Calculated properties

the gas-phase dissociation (COF)2 → OCFCO + F, parent molecule: oxalyl fluoride
functional: B2GP-PLYP-D3(BJ)//ωB97X-D3(BJ)
remark: not checked against measurements
bond dissociation energy (BDE) at 0 K: 4.85 eV

gas-phase dissociation BHMe → BMe + H
functional: CCSD(T)//ωB97X-D3(BJ)
remark: not checked against measurements
bond dissociation energy (BDE) at 0 K: 3.04 eV

the gas-phase dissociation As(vinyl) → As + C2H3
functional: PBE0-D3(BJ)//ωB97X-D3(BJ)
remark: not checked against measurements
bond dissociation energy (BDE) at 0 K: 2.92 eV

cleavage of the ReOCl$_{3}$–O bond in gas-phase ReO$_{2}$Cl$_{3}$
functional: B2GP-PLYP-D3(BJ)//ωB97X-D3(BJ)
remark: not checked against measurements
bond dissociation energy (BDE) at 0 K: 4.91 eV

gas-phase dissociation GeMeBr → GeMe + Br
functional: CCSD(T)//ωB97X-D3(BJ)
remark: not checked against measurements
bond dissociation energy (BDE) at 0 K: 3.53 eV

cleavage of the TiCl$_{2}$–Cl bond in gas-phase TiCl$_{3}$
functional: B2GP-PLYP-D3(BJ)//ωB97X-D3(BJ)
remark: not checked against measurements
bond dissociation energy (BDE) at 0 K: 4.47 eV

cleavage of the RuHCl$_{2}$–H bond in gas-phase RuH$_{2}$Cl$_{2}$
functional: r2SCAN-D4//ωB97X-D3(BJ)
remark: not checked against measurements
bond dissociation energy (BDE) at 0 K: 2.54 eV

cleavage of the CFBr$_{2}$–Br bond in gas-phase CFBr$_{3}$
functional: r2SCAN-D4//ωB97X-D3(BJ)
remark: not checked against measurements
bond dissociation energy (BDE) at 0 K: 2.38 eV

gas-phase dissociation Ta(NtBu)F3 → TaF3 + NtBu
functional: r2SCAN-D4//ωB97X-D3(BJ)
remark: not checked against measurements
bond dissociation energy (BDE) at 0 K: 5.93 eV

cleavage of the CoO–I bond in gas-phase CoOI
functional: PBE0-D3(BJ)//ωB97X-D3(BJ)
remark: not checked against measurements
bond dissociation energy (BDE) at 0 K: 2.93 eV

splitting of a free IrCl2(OH) molecule into neutral IrCl(OH) and Cl fragments
functional: r2SCAN-D4//ωB97X-D3(BJ)
remark: not checked against measurements; a ground state's spin is unsure
bond dissociation energy (BDE) at 0 K: 2.89 eV

the gas-phase dissociation NiBr(NH2) → NiBr + NH2
functional: B2GP-PLYP-D3(BJ)//ωB97X-D3(BJ)
remark: not checked against measurements
bond dissociation energy (BDE) at 0 K: 2.49 eV

C$_{2}$H$_{2}$ → CH + CH (gas phase), parent molecule: acetylene
functional: r2SCAN-D4//ωB97X-D3(BJ)
remark: not checked against measurements
bond dissociation energy (BDE) at 0 K: 10.00 eV

gas-phase dissociation SiEt(OMe) → Si(OMe) + C2H5
functional: ωB97M-V//ωB97X-D3(BJ)
remark: not checked against measurements
bond dissociation energy (BDE) at 0 K: 3.01 eV

gas-phase dissociation AlCl(NHtBu) → AlCl + NHtBu
functional: ωB97M-V//ωB97X-D3(BJ)
remark: not checked against measurements
bond dissociation energy (BDE) at 0 K: 2.03 eV

splitting of a free RuCl3 molecule into neutral RuCl2 and Cl fragments
functional: ωB97M-V//ωB97X-D3(BJ)
remark: not checked against measurements
bond dissociation energy (BDE) at 0 K: 2.29 eV

gas-phase dissociation (SiMeCl2)2 → CH3SiCl2SiCl2CH2 + H, parent molecule: 1,1,2,2-tetrachloro-1,2-dimethyldisilane
functional: r2SCAN-D4//ωB97X-D3(BJ)
remark: not checked against measurements
bond dissociation energy (BDE) at 0 K: 4.13 eV

cleavage of the RhF(NH$_{2}$)–F bond in gas-phase RhF$_{2}$(NH$_{2}$)
functional: CCSD(T)//ωB97X-D3(BJ)
remark: not checked against measurements; a ground state's spin is unsure
bond dissociation energy (BDE) at 0 K: 3.52 eV

gas-phase dissociation ZrCp2Cl → ZrCp2 + Cl
functional: ωB97M-V//ωB97X-D3(BJ)
remark: not checked against measurements
bond dissociation energy (BDE) at 0 K: 5.27 eV

gas-phase dissociation SiMe2(OEt) → SiMe2 + OEt
functional: r2SCAN-D4//ωB97X-D3(BJ)
remark: not checked against measurements; a structure keeps a stray imaginary mode
bond dissociation energy (BDE) at 0 K: 3.83 eV

the gas-phase dissociation SiOCl2 → SiOCl + Cl
functional: B2GP-PLYP-D3(BJ)//ωB97X-D3(BJ)
remark: not checked against measurements
bond dissociation energy (BDE) at 0 K: 4.25 eV

the gas-phase dissociation CrO2H2 → CrO2H + H
functional: B2GP-PLYP-D3(BJ)//ωB97X-D3(BJ)
remark: not checked against measurements; the double hybrid and the other functionals disagree; spin-contaminated
bond dissociation energy (BDE) at 0 K: 4.46 eV

cleavage of the CoF(NH$_{2}$)–F bond in gas-phase CoF$_{2}$(NH$_{2}$)
functional: r2SCAN-D4//ωB97X-D3(BJ)
remark: not checked against measurements; an electronic state is unsure
bond dissociation energy (BDE) at 0 K: 3.88 eV

gas-phase dissociation GeMe3(NHtBu) → GeMe2(NHtBu) + CH3
functional: r2SCAN-D4//ωB97X-D3(BJ)
remark: not checked against measurements
bond dissociation energy (BDE) at 0 K: 2.98 eV

cleavage of the NbCl$_{4}$–F bond in gas-phase NbFCl$_{4}$
functional: PBE0-D3(BJ)//ωB97X-D3(BJ)
remark: not checked against measurements
bond dissociation energy (BDE) at 0 K: 4.41 eV

splitting of a free RuCl2(OH) molecule into neutral RuCl(OH) and Cl fragments
functional: B2GP-PLYP-D3(BJ)//ωB97X-D3(BJ)
remark: not checked against measurements; a ground state's spin is unsure
bond dissociation energy (BDE) at 0 K: 2.61 eV

gas-phase dissociation PhCF3 → Ph + CF3, parent molecule: trifluoromethylbenzene
functional: PBE0-D3(BJ)//ωB97X-D3(BJ)
remark: not checked against measurements
bond dissociation energy (BDE) at 0 K: 4.53 eV

gas-phase dissociation SiMe2(tBu) → SiMe(tBu) + CH3
functional: B2GP-PLYP-D3(BJ)//ωB97X-D3(BJ)
remark: not checked against measurements
bond dissociation energy (BDE) at 0 K: 2.74 eV

gas-phase dissociation Sn(dmamp)2 → Sn(dmamp) + dmamp, dmamp: 1-dimethylamino-2-methyl-2-propoxo
functional: PBE0-D3(BJ)//ωB97X-D3(BJ)
remark: not checked against measurements
bond dissociation energy (BDE) at 0 K: 3.73 eV

the gas-phase dissociation ZnH(tBu) → Zn(tBu) + H
functional: r2SCAN-D4//ωB97X-D3(BJ)
remark: not checked against measurements
bond dissociation energy (BDE) at 0 K: 3.07 eV

NbF$_{4}$ + SiH$_{3}$ dissociation channel of the isolated Nb(SiH$_{3}$)F$_{4}$ molecule
functional: r2SCAN-D4//ωB97X-D3(BJ)
remark: not checked against measurements
bond dissociation energy (BDE) at 0 K: 1.79 eV

gas-phase dissociation Hf(NMe2)3(OMe) → Hf(NMe2)2(OMe) + NMe2
functional: B2GP-PLYP-D3(BJ)//ωB97X-D3(BJ)
remark: not checked against measurements
bond dissociation energy (BDE) at 0 K: 4.15 eV